{"formula": "CAN-structured SiO2 molecular sieve under 1 bar at 360 K", "xc": "PBE-D3(BJ)", "excess energy over the quartz structure [kJ/mol per T]": 10.4}